Simulation summary

Crystal, Space group, Case, Theory, Remark, Result
4H-SiC, P63mc, "B on C's site next to B on Si's site, 4H polytype, charge 0, Cs symmetry", r2SCAN, -, average B–C distance over 3 C neighbors of the defect B atom closest to C 1.642 Å; average B–Si distance over 3 Si neighbors of the defect B atom closest to Si 1.922 Å; total spin magnetic moment 0 μB
beta-Ga2O3, C2/m, "Re on Ga's site, charge +1, spin 3/2, on the Ga site with 6 O at a mean 2.00 Å, about Cs symmetry, nucleus: Ga with 6 O at 1.91 to 2.14 Å, 3.15 Å from the atom with the most spin, mean of 2 alike", r²SCAN on HSE06 geometries, -, CQ(⁶⁹Ga) 11.5 MHz; local spin population from Voronoi analysis 0.009 electrons
hydroxylated monoclinic ZrO2 (-111) facet with 4.5 μ-OH groups per nm², -, "C atom (bonded to 2 F and 2 C; one of 4 alike) of intact adsorbed octafluorocyclobutane, areal coverage of 0.75 per square nanometer", r²SCAN ΔSCF on r²SCAN+rVV10 geometries, not checked against measurements, core-level C 1s binding-energy shift (relative to C bonded to 2 F and 2 C in gaseous C4F8) -0.57 eV; initial-state part of the C 1s shift (relative to C bonded to 2 F and 2 C in gaseous C4F8) 0.33 eV; final-state (screening) part of the C 1s shift (relative to C bonded to 2 F and 2 C in gaseous C4F8) -0.90 eV
one N2 molecule on free-standing monolayer 1H-MoS2 with a vacancy of one Mo and three of its S neighbours (cut from the upper face), -, chemisorbed, r²SCAN+rVV10, "the defect has reconstructed, with an atom moved to another site; one such state, which may not be the lowest", maximum displacement d_max of any atom in the sheet 0.28 Å; total spin magnetic moment 0.00 μB
amorphous InGaZnO_x (In/Ga/Zn molar ratio 5/1/3), -, "In atom (with a share of the trapped electrons; neighbours O at 2.15, 2.18, 2.18 and 2.22 Å; nearest metal In at 2.90 Å; 1.77 Å from the defect) at an O vacancy holding one H (charge -1; as H on metal; the missing O was bonded to 4 In; nearest metals In at 1.7 Å, In at 1.8 Å, In at 2.2 Å, In at 2.4 Å and Zn at 3.2 Å)", HSE06 ΔSCF on r²SCAN geometries, "not checked against measurements; a learned potential made the glass; it may ionize in a larger cell; metals trap two of the electrons, and in HSE06 such forms are almost never as stable as charge +1; without the cell's charged background, about 0.2 eV higher per unit of positive charge", In 3d core-level binding energy shift relative to the In average in the defect-free film -0.33 eV
"a-SiO2, 1.4 free OH per square nanometre", -, "reaction Si(OiPr)* + iPrOH(g) → Si(OiPr)2* + H* (on O) at a top Si atom (originally bonded to 4 O), 1.45 nm² supercell", rev-vdW-DF2//r²SCAN+rVV10, "not checked against measurements; a state may be metastable; another Si also takes a fifth neighbour, which the equation doesn't show; one patch of a glass that a learned potential made; the site is in a strained three-membered ring; the surface is metastable, as it has a lower form", ΔE of ligand uptake -0.85 eV
N2 on fluorinated anatase-phase TiO2(101) with terminal and bridging F densities of 5.2 and 5.2 nm⁻², -, "not dissociated, surface concentration 0.86E14 cm-2", RPBE-D3//r²SCAN+rVV10, not checked against measurements, "E_slab+ads − E_slab − E_ads,free -0.13 eV"
gaseous Zr(OEt)4, -, name: tetraethoxozirconium, G0W0@ωB97X-D3(BJ)//ωB97X-D3(BJ), not checked against measurements, "electron binding energy of occupied level 1, numbered downward from the highest with degenerate levels taken together 9.7 eV; electron binding energy of occupied level 2, numbered downward from the highest with degenerate levels taken together 10.3 eV; electron binding energy of occupied level 3, numbered downward from the highest with degenerate levels taken together 10.9 eV; electron binding energy of occupied level 4, numbered downward from the highest with degenerate levels taken together 10.9 eV; electron binding energy of occupied level 5, numbered downward from the highest with degenerate levels taken together 13.1 eV; electron binding energy of occupied level 6, numbered downward from the highest with degenerate levels taken together 13.5 eV"
alpha-Al2O3, -, "Cu interstitial neighboring Ga incorporated on the Al sublattice (Cu_i–Ga_Al), charge +3, spin 1, about C1 symmetry, nucleus: O with 1 Cu at 1.90 Å, 3 Al at 1.90 to 2.11 Å and 1 Ga at 2.20 Å, 1.9 Å from the atom with the most spin", HSE06, -, local p-channel spin population (PAW-sphere projection) 0.144 electrons
bare Pt(111), -, "adsorbed product of the step AlMe2(OiPr) → AlMe(OiPr)* + Me*, coverage 0.94 per nm²", r²SCAN on r²SCAN+rVV10 geometries, the program warned about the relaxation's electronic state; the product may have lower forms, Φ_(surface+adsorbate) 4.83 eV
amorphous In-Ga mixed oxide with a molar In-to-Ga ratio of 1:1, -, "O atom (bonded to 3 In and 1 Ga; 3.00 Å from the defect) at interstitial H (charge -1; as a hydroxyl; nearest metals In at 2.4 Å, Ga at 2.6 Å, In at 2.8 Å, Ga at 3.1 Å and Ga at 3.3 Å)", LAK on r²SCAN geometries, "such values missed their lab check; a learned potential made the glass; metals trap two of the electrons, and in HSE06 such forms are almost never as stable as charge +1", ¹⁷O QCC (C_Q) -2.04 MHz
hexagonal V2AlC, P63/mmc, Au incorporated on the C sublattice (Au_C), r2SCAN, not checked against measurements, solution energy of Au relative to bulk Au and diamond 7.30 eV
"Si2Cl6* ⟶ SiCl2SiCl3* + Cl* on a 15.8 nm⁻² Si-precovered, Si-terminated PtSi(011) surface (b < a < c)", -, supercell area of 1.58 nm², optB88-vdW//rev-vdW-DF2, the same calculation in rev-vdW-DF2 missed its lab check on clean surfaces' barriers; the search may have missed a lower arrangement of the layer; DFT didn't follow the whole path; it binds differently on the clean surface, ΔETS relative to the clean surface (gas-phase reference for both) -0.05 eV
isolated Sn adatom on Hf(0001) at an A step (square microfacet), -, -, transition-state theory on RPBE with PBEsol's prefactor, the same calculation in r2SCAN+rVV10 missed its lab check on barriers; the slab's magnetism may be an artefact, per-path rate constant for adatom hopping on the terrace at 25 °C 3.5e+09 s⁻¹; per-path rate constant for adatom hopping on the terrace at 100 °C 1.2e+10 s⁻¹; per-path rate constant for adatom hopping on the terrace at 250 °C 5e+10 s⁻¹
Ir diffusion along the symmetric tilt grain boundary of hcp Ru with boundary plane (11-21) and tilt axis [1-100], -, -, PBEsol, the same calculation in r2SCAN missed its lab check, E_segr vs the solute in its ground-state site in bulk Ru (<0 = bound) 0.00 eV
reaction Rh(Me-amd)(CO)2* + O* → Rh(Me-amd)(CO)* + CO2* on Rh(111) precovered with 10.2 O per nm², -, "1.57 nm² cell, Me-amd: N,N'-dimethylacetamidinate", optB88-vdW//rev-vdW-DF2, "the same calculation in rev-vdW-DF2 missed its lab check on clean surfaces' barriers; the barrier may be too high, as the path starts above the reactants' lowest state; the barrier may be too low, as DFT didn't follow the whole path; a lower path may have been missed; DFT didn't follow the whole path", activation energy relative to the separately adsorbed reactants 1.29 eV
"AlN (0001) face bearing H2O on one in four first-layer Al atoms and OH on all the others, once it has adsorbed 2.0 HCl/nm²", -, 1.00 nm² supercell, r²SCAN+rVV10, "a rebuilt layer, which a real surface needn't reach; the polar slab has an unscreened field; the starting surface has a lower form", highest occupied energy level in the top half of the slab with respect to vacuum -7.47 eV; E_LUMO − E_vac for the upper half of the slab -2.89 eV
reaction MoO2(acac)2* → MoO2(acac)* + acac* on Mo(321) precovered with 9.0 NH per nm², -, "1.67 nm² cell, acac: acetylacetonate", harmonic transition-state theory on r²SCAN+rVV10//rev-vdW-DF2, "the same calculation in rev-vdW-DF2 missed its lab check on clean surfaces' barriers; the barrier may be far too high, as the path may not begin at the reactant's lowest pose; the surface itself rearranges; the layer rearranges into a higher form than its reference, and a lower one may exist; the search may have missed a lower arrangement of the layer; any barrier to entering the layer is left out; only an estimate, as no saddle converged; may be too fast, as any rise to the separated fragments isn't counted", "log10 of the reactive sticking probability at 300 °C, assuming no blocking by the layer 0.0"
gas-phase protolysis Ti(N(CH3)2)4 + CH3CH(CH3)OH → Ti(CH3CH(CH3)O)(N(CH3)2)3 + HN(CH3)2, -, -, r²SCAN-D4//ωB97X-D3(BJ), the same calculation in ωB97M-V missed its lab check on transition metals' reaction enthalpies, enthalpy change from reactants to products at 298 K -67.3 kJ/mol
gaseous N2H2, -, name: diazene, G0W0@ωB97X-D3(BJ)//ωB97X-D3(BJ), -, "electron binding energy of occupied level 1, numbered downward from the highest with degenerate levels taken together 10.3 eV; electron binding energy of occupied level 2, numbered downward from the highest with degenerate levels taken together 14.5 eV; electron binding energy of occupied level 3, numbered downward from the highest with degenerate levels taken together 15.9 eV; electron binding energy of occupied level 4, numbered downward from the highest with degenerate levels taken together 17.4 eV"
monoclinic HfO2, P21/c, "Sn incorporated on the Hf sublattice neighboring Lu incorporated on the Hf sublattice (Sn_Hf–Lu_Hf), charge -1, atom: O with 1 Sn at 2.00 Å, 1 Hf at 2.08 Å and 1 Lu at 2.16 Å, 2.0 Å from the defect", HSE06 ΔSCF on r²SCAN geometries, such values missed their lab check, ΔEB(O 1s) relative to the same site in the perfect lattice -0.41 eV; O 1s core-level binding energy shift relative to the average over O sites in the perfect crystal -0.67 eV
amorphous In-Ga-Zn oxide (In:Ga:Zn = 1:4:1), -, "O atom (bonded to 3 Ga; 2.98 Å from the defect) at an O vacancy (charge 0; the missing O was bonded to 1 In and 3 Ga; nearest metals Ga at 1.5 Å, Ga at 2.0 Å, Ga at 2.4 Å, In at 2.5 Å and Ga at 3.2 Å)", r2SCAN, not checked against measurements; a learned potential made the glass; with the core hole its sign may differ, initial-state oxygen 1s core-electron binding energy minus its mean value in the film without defects -0.22 eV; initial-state chemical shift of the O 1s XPS binding energy from the same atom's defect-free value 0.15 eV
elementary step SiH4* → SiH3* + H* on the Si termination of NbSi2(10-12) at 16.3 nm⁻² F precoverage, -, supercell area of 1.53 nm², harmonic transition-state theory on r²SCAN+rVV10//rev-vdW-DF2, "the same calculation in rev-vdW-DF2 missed its lab check on clean surfaces' barriers; the surface itself rearranges; it may split as it lands; the layer has a lower arrangement that the search missed; the layer rearranges into a higher form than its reference, and a lower one may exist; may include a further rebuilding of the surface", decadic logarithm of the forward rate coefficient in s⁻¹ at 200 °C -5.4; decadic logarithm of the forward rate coefficient in s⁻¹ at 300 °C -2.6; decadic logarithm of the forward rate coefficient in s⁻¹ at 400 °C -0.6
amorphous InGaZnO4 (a-InGaZnO4), -, "O atom (bonded to 1 In, 1 Ga and 1 Zn; 3.06 Å from the defect) (the lower in shift of 2 such) at an O vacancy holding one H (charge -1; as H on metal; the missing O was bonded to 2 In and 2 Zn; nearest metals Zn at 1.8 Å, Zn at 2.0 Å, In at 2.1 Å, In at 2.6 Å and Zn at 3.8 Å)", r2SCAN, "not checked against measurements; a learned potential made the glass; it may ionize in a larger cell; metals trap two of the electrons, and in HSE06 such forms are almost never as stable as charge +1; without the cell's charged background, about 0.2 eV higher per unit of positive charge; with the core hole its sign may differ", initial-state oxygen 1s core-electron binding energy minus its mean value in the film without defects -0.28 eV; initial-state chemical shift of the O 1s XPS binding energy from the same atom's defect-free value -0.05 eV
otherwise H-covered Si(001)-2×1, -, "band of the antisymmetric Ge-H stretch of GeH3 bonded to Ge (mixed with the antisymmetric Ge-H stretch of GeH3 bonded to Si; 2 modes per cell) at the reacting site after the step Ge2H6(g) → GeH3* + GeH3* (at the two atoms of one dimer (bare Si and bare Ge)), 2.4 nm² cell", rev-vdW-DF2, the product may have lower forms, intensity-weighted average harmonic wavenumber 2068 1/cm
amorphous In-Ga mixed oxide with a molar In-to-Ga ratio of 3:1, -, "In atom (neighbours O at 2.08, 2.09, 2.10, 2.14 and 2.20 Å; nearest metal In at 3.16 Å; 4.67 Å from the defect) at an O vacancy (charge +1; the missing O was bonded to 2 In and 1 Ga; nearest metals Ga at 1.7 Å, In at 2.3 Å, In at 2.4 Å, In at 3.1 Å and Ga at 3.5 Å)", r2SCAN, not checked against measurements; a learned potential made the glass; this method's Ga and In couplings were 30 to 70% too small in two measured radicals; the isotropic part lacks core polarization; this form is never the stable one in HSE06, ¹¹⁵In isotropic hyperfine coupling constant 55.2 MHz; principal ¹¹⁵In hyperfine coupling constant of least magnitude 52.9 MHz; ¹¹⁵In hyperfine coupling tensor principal component (intermediate in magnitude) 53.3 MHz; largest-magnitude eigenvalue of the In-115 hyperfine matrix 59.5 MHz
"Ir(111), with a quarter layer of O in fcc hollows (2×2)", -, "surface Ir atom (bonded to 9 Ir, and to C of the adsorbate; 1.2 Å below the adsorbate-free surface's top heavy atom) beside intact adsorbed (1,5-cyclooctadiene)(ethylcyclopentadienyl)iridium, coverage 0.98 per nm²", r²SCAN ΔSCF on r²SCAN+rVV10 geometries, "its lab check passed, but had no case like this", "Ir 4f7/2 binding energy (referenced to the Fermi level, calibrated to one measured line) 60.46 eV; XPS chemical shift of Ir 4f7/2 from the substrate component -0.35 eV; Ir 4f7/2 initial-state shift vs. the substrate line -0.50 eV; relaxation contribution to the Ir 4f7/2 chemical shift with respect to the substrate peak 0.15 eV"
amorphous Ga-Zn mixed oxide with a molar Ga-to-Zn ratio of 2:1, -, "Ga atom (bonded to 5 O; to 4 O without the defect; 2.49 Å from the defect) at interstitial H (charge -1; as a hydroxyl; nearest metals Ga at 2.5 Å, Zn at 2.6 Å, Ga at 2.7 Å, Zn at 2.7 Å and Zn at 2.9 Å)", r2SCAN, "not checked against measurements; a learned potential made the glass; metals trap two of the electrons; includes a lasting rearrangement of the glass; without the cell's charged background, about 0.2 eV higher per unit of positive charge; with the core hole its sign may differ", initial-state gallium 1s core-electron binding energy minus its mean value in the film without defects -0.06 eV; initial-state chemical shift of the Ga 1s XPS binding energy from the same atom's defect-free value -0.48 eV
the reaction WF6* + SiH3* → WF5* + SiH3F* on W(110), -, -, RPBE//rev-vdW-DF2, "an adsorbed state has a lower form, perhaps behind a barrier; DFT didn't follow the whole path", activation energy relative to the separately adsorbed reactants 0.08 eV
bare MgO(100) surface, -, "one impact of a neutral 50 eV Ar atom, incident along the normal, aimed at a point 0.1 Å from the highest Mg atom, on a line that passes 0.10 Å from Mg at the top and 0.09 Å from O 2.1 Å below the top, slab at 0 K, depths below the host's highest atom, negative above it", r²SCAN molecular dynamics, "one trajectory, not a mean", kinetic energy of the substrate at t = 0.8 fs 0.00 eV; kinetic energy of the substrate at t = 5 fs 0.00 eV; kinetic energy of the substrate at t = 9.2 fs 0.00 eV; kinetic energy of the substrate at t = 13.4 fs 0.00 eV; kinetic energy of the substrate at t = 17.7 fs 0.94 eV; kinetic energy of the substrate at t = 20.8 fs 12.97 eV
hexagonal La2O3, P-3m1, "Ge on La's site next to Y on La's site, charge 0, spin 1/2, about Cs symmetry", DD-PBE0 on HSE06 geometries, this charge is never the stable one, spin population summed over all Ge atoms 0.43 electrons; spin population summed over all La atoms 0.05 electrons; spin population summed over all O atoms 0.51 electrons; spin population summed over all Y atoms 0.00 electrons
Ge(111) with a monolayer of H (one on each outermost Ge atom), -, "etch step (*Ge)GeBr3 → *GeBr + GeBr2(g) (GeBr2 leaving), cell area 1.25 nm²", HSE06-D3(BJ)//r²SCAN+rVV10 with a ωB97M-V cluster correction, r2SCAN+rVV10 missed its lab check on barriers, "E_act 1.15 eV; overall energy barrier (largest increase from any state to a subsequent one, including desorption) 1.15 eV"